Simulation summary

crystal  symmetry  case  theory  remark  result
Pt5GaP  P4/mmm, #123  -  PET-OMat-S (machine-learned potential)  -  energy of formation -0.46 eV per atom
Ag4Cd2InGa  Cmmm  -  DFT-PBEsol  -  bulk modulus 88 GPa
Zr2TiHfO8  C222  -  PET-OMAD-S (machine-learned potential)  -  volume 13.4 Å³ per atom
MgV2S4  C2/m, #12  -  SOGGA  -  density of states within about 0.2 eV of the Fermi level 0.454 states/eV per atom
MgAgZn2  Cmmm, #65  -  BEEF-vdW  -  volume 17.7 Å³ per atom
IST (In3SbTe2)  I4/mmm, #139  -  DFT-HSE06  -  density of states within about 0.2 eV of the Fermi level 0.305 states/eV per atom
Ti3Cu2  I4/mmm, #139  -  DFT-HSE06  -  density of states within about 0.2 eV of the Fermi level 0.770 states/eV per atom
Ir2InPb  P4/mmm, #123  in the Ir2InGa lattice  MS2  -  density of states within about 0.2 eV of the Fermi level 0.321 states/eV per atom
LaScRh  P4/nmm, #129  -  DFT-r2SCAN  -  energy of formation -0.68 eV per atom
BiSbAs2  R3m, #160  -  DFT (LDA)  -  elastic constant C33 47.69 GPa; elastic constant C44 9.19 GPa; Poisson's ratio (Hill average) 0.306
SnHfSi2O8  C2/m, #12  -  DFT-r2SCAN  -  volume 10.0 Å³ per atom
Ag3SeF  R3  -  DFT-PBEsol  -  mean electron mass 0.78 electron masses
CeFe2P2  I4/mmm  -  MACE-MPA-0 (machine-learned potential)  -  volume 14.7 Å³ per atom
YAlO3  Pnma  +1.2% uniaxial strain along [100]  DFT-PBEsol  -  calculated band gap 5.63 eV
Zr5Cr  Cmmm  -  DFT-PBEsol  doubtful: it relaxed to a cell whose proportions differ from the given one's by over 8%; without LO-TO splitting  top optical phonon 211 cm⁻¹
ZnIn4N4S  R3m, #160  biaxial ε∥ = -1%, (0001) plane  DFT-PBEsol  -  lowest optical phonon at the zone centre (negative if imaginary) 41.18 cm⁻¹